Within TM, Au<sub>3</sub>Cu<sub>4</sub>Si (gold copper silicide) in P4/mmm, no. 123 (at 3 GPa) is found to have an electronic DOS in a window of about ±0.2 eV centered on the Fermi energy of 0.301 states/eV per atom.
Within DFT (PBEsol), Ta6O in C2/m (at 6 GPa) is found to have a volume of 15.7 Å³ per atom.
Cs2ScBr5 in P4/mmm was studied in DFT (r2SCAN) (remark: doubtful), where its conduction-band effective mass equals 2.72 m₀.
Within DFT (r2SCAN), Zr<sub>3</sub>CdC (zirconium cadmium carbide) in Cmcm, no. 63 is found to have a formation energy from the elements of -0.56 eV atom⁻¹.
K₂LaRuO₆ in Fm-3m was studied in LDA (VWN), where its electronic DOS in a window of about ±0.2 eV centered on the Fermi energy equals 0.454 states/eV per atom.
Within hybrid DFT (HSE06), Pb<sub>2</sub>Cd<sub>2</sub>BeSe<sub>5</sub> (lead cadmium beryllium selenide) in Cm, no. 8 is found to have a density of 6.008 g/cm^3, an avg. NN distance r<sub>NN</sub> of 2.524 Å, a unit cell dimension a of 13.26 Å, a b of 4.145 Å, a c of 11.78 Å and a conventional unit cell angle β of 117.1 deg.
Within OFR2, ordered Hf<sub>0.5</sub>Ti<sub>0.5</sub>Pd<sub>2</sub> in Pmma, no. 51 (remark: doubtful: the cells may differ in a second way, such as a distortion that only some of them made, so their differences needn't come from the stated change) is found to have an electronic DOS in a window of about ±0.4 eV centered on the Fermi energy of 0.556 states/eV per atom.
scheelite-type SrWO<sub>4</sub> (+3% shear strain between [001] and [100]) was studied in DFT (PBEsol), where its ΔE vs. the undeformed cell equals 1.282 meV/atom and its shear stress equals 0.923 GPa.
Mo2RhPt in Cmmm was studied in DFT (LDA), where its volume equals 14.4 Å³ per atom.
Within vdW-DF-C09, Cu4NiAl5 in P4/mmm is found to have a formation energy from the elements of -0.26 eV atom⁻¹.
Ag<sub>3</sub>TlGa<sub>2</sub>Se<sub>6</sub> (silver thallium gallium selenide) in I-4, no. 82 was studied in hybrid DFT (HSE06), where its calculated energy band gap equals 0.83 eV.
Within PET-OMat-S (machine-learned potential), CuHg<sub>2</sub>GaSe<sub>4</sub> (copper mercury gallium selenide) in Aem2, no. 39 is found to have an incompressibility of 49 GPa.
the Pd-In compound Pd<sub>3</sub>In<sub>7</sub> in Im-3m, no. 229 (+1.2% uniaxial strain along [001]) was studied in DFT (r2SCAN), where its calculated energy band gap equals 0.00 eV.
CaPt2GaPb in P4/nmm (-1.6% biaxial strain in the (001) plane) was studied in DFT (r2SCAN), where its volume equals 20.9 Å³ per atom.
Within B3PW91, C<sub>2</sub>H<sub>12</sub>B<sub>2</sub>N<sub>2</sub> in P2<sub>1</sub>/c, no. 14 is found to have a calculated E<sub>g</sub>^dir of 8.217 eV.
the Co-Ru-Ni-Al compound Co<sub>2</sub>RuNi<sub>2</sub>Al<sub>5</sub> in P4mm, no. 99 was studied in DFT (r2SCAN), where its electronic DOS in a window of about ±0.2 eV centered on the Fermi energy equals 0.366 states/eV per atom, its spin polarization near E<sub>F</sub> equals 24.00 % and its maximum site-projected spin moment equals 0.658 Bohr magnetons.
Within r2SCANh, Sn<sub>2</sub>MgO<sub>3</sub> (tin magnesium oxide) in Pmn2<sub>1</sub>, no. 31 is found to have a calculated E<sub>g</sub>^dir of 2.241 eV and a median energy of optical transitions of 5.009 eV.
MnFe2MgN in P4/mmm was studied in DFT (PBEsol), where its total magnetic moment per atom equals 0.81 μ_B/atom.
the Ag-Al compound Ag<sub>3</sub>Al<sub>5</sub> in Cm, no. 8 (+2% biaxial strain in the (001) plane, other dimensions held) was studied in DFT (PBEsol), where its electronic DOS in a window of about ±0.2 eV centered on the Fermi energy equals 0.283 states/eV per atom, its ΔE vs. the undeformed cell equals 8.988 meV/atom and its half-trace of the in-plane stress tensor (compression negative) equals 4.153 GPa.
K<sub>2</sub>Li<sub>2</sub>HfS<sub>4</sub> (potassium lithium hafnium sulfide) in C2/m, no. 12 (+2.25% shear strain between [010] and [001]) was studied in DFT (r2SCAN) (remark: doubtful), where its direction-averaged hole mass m<sub>h</sub> (harmonic mean) equals 0.771 m₀.
the Sr-Cd compound Sr<sub>5</sub>Cd in P4/mmm, no. 123 was studied in SevenNet-0 (machine-learned potential), where its volume equals 47.8 Å³ per atom.
Within HSE12s, Co<sub>2</sub>Al<sub>2</sub>Ge (cobalt aluminum germanide) in P-3m1, no. 164 is found to have an electronic DOS in a window of about ±0.2 eV centered on the Fermi energy of 0.404 states/eV per atom.
Within DFT (PBEsol), Lu<sub>3</sub>O<sub>4</sub>At in P4/mmm, no. 123 (remark: doubtful) is found to have a conduction-band effective mass of 0.75 m₀.
Hf2BiAs in R-3m was studied in r2SCAN+rVV10, where its formation energy from the elements equals -0.63 eV atom⁻¹.
Within PET-OMat-S (machine-learned potential), MnNi5In4 in P4/mmm is found to have a lowest zone-center optical phonon frequency (negative if imaginary) of 54.21 1/cm.
CS<sub>2</sub> in Cmce, no. 64 (+1.5% biaxial strain in the (010) plane) was studied in HSE06+D3, where its volume equals 29.9 Å³ per atom.
Within r2SCAN+rVV10, Ti<sub>2</sub>HgBr<sub>4</sub> (titanium mercury bromide) in C2/m, no. 12 (remark: doubtful: the gap is so narrow that the bands may be inverted) is found to have a conduction-band effective mass of 1.44 m₀.
Within SCAN, the Cs-Rb-Ag-Bi compound CsRbAgBi in P2<sub>1</sub>/m, no. 11 is found to have a calculated E<sub>g</sub>^dir of 1.032 eV.
Pb<sub>3</sub>GeO in Pm-3m, no. 221 was studied in DFT (LDA) (remark: doubtful: it includes the strain energy of another functional's geometry), where its formation energy from the elements equals -0.25 eV atom⁻¹.
Ba2WCuO6 in I4/mmm was studied in DFT (r2SCAN), where its maximum site-projected spin moment equals 0.692 Bohr magnetons.
Within DFT (PBEsol), ordered Sr₀.₅Ca₀.₅Y₂O₄ in F4̄3m, No. 216 (-1.6% (001) biaxial strain) is found to have a ΔE vs. the undeformed cell of 3.608 meV/atom and a half-trace of the in-plane stress tensor (compression negative) of -2.204 GPa.
Ca2Ir3Sn in R-3m was studied in DFT (PBEsol), where its formation energy from the elements equals -0.44 eV atom⁻¹.